Computed values

* Nb3TaAs2P2 (space group No. 8): PBEsol atomic volume 16.3 A^3/atom
* HfZr2Rh3, (001) film, about 15 Å thick (on the ordered crystal's own axes): optB86b-vdW workfunction 4.05 eV
* La2CN3Cl (space group Cmmm): HSE06 calculated max. energy gap near E_F 2.761 eV, calculated energy gap between occupied and unoccupied states 2.761 eV
* Hf3ZrW4Ag4 (space group I4mm): PET-OMat-S (machine-learned potential) ΔE_f -0.04 eV/atom
* Al3PdCa2 (space group No. 194), Sr_Ca center, sublattice concentration 1/12: HSE06 ΔE_sub 0.49 eV
* RuWNb2O8 (space group No. 65): PBEsol atomic volume 11.2 A^3/atom
* Ir3Ru2NiBa3As6 (space group No. 22): r2SCAN atomic volume 21.3 A^3/atom
* MnSrTeO6 (space group No. 149), neutral V_O center, simulation box of 27 atoms: r2SCAN average displacement of first-nearest-neighbor atoms away from the defect site -0.023 angstrom, largest host-atom relaxation distance 0.174 angstrom
* wolframite-type WMgO4 (space group No. 13), Co_Mg center, sublattice concentration 1/8: HSE06 calculated max. energy gap near E_F 4.055 eV, calculated energy gap between occupied and unoccupied states 4.055 eV, net magnetic moment of the simulation cell (spin only) 3 μB, maximum local spin moment 2.704 μB [observed: undoped WMgO4 (wolframite, P2/c): band gap = 4.06 eV (direct, optical absorption)]
* CsCl-type CoSi (space group No. 221), Ti_Co center, x_Ti = 25%: PBEsol average DOS within approximately ±0.4 eV of the Fermi level 0.702 states/eV per atom, electron spin polarization in an energy window around E_F -16.02 %, net magnetic moment of the simulation cell (spin only) 1.11 μB, maximum local spin moment 0.409 μB
* Zn2SnGeAs4 (space group I-4), (100) surface, 11.5 Å film: BEEF-vdW E_vac − E_VBM 5.24 eV
* In6TeS2Se3, Cl_Se center (site 1 of 3) in a sheet, x_Cl = 16.7%: mBEEF (remark: doubtful) workfunction 4.04 eV
* W3Ta (space group No. 123): r²SCAN+D3(BJ)+SOC average DOS within approximately ±0.4 eV of the Fermi level 0.364 states/eV per atom
* Ru5Mo3 (11-20) surface (space group No. 187), 4.1 Å thick film: HISS (remark: doubtful: it includes the strain energy of another functional's geometry) specific surface energy 2.95 J/m²
* InAg5Au6 (space group No. 71): PET-MAD-S 1.6 (machine-learned potential) (remark: without LO-TO splitting) ω_max(Γ) 142 cm^-1
* P, As_P center in a sheet, sublattice concentration 1/48: HISS calculated max. energy gap near E_F 1.899 eV, calculated energy gap between occupied and unoccupied states 1.899 eV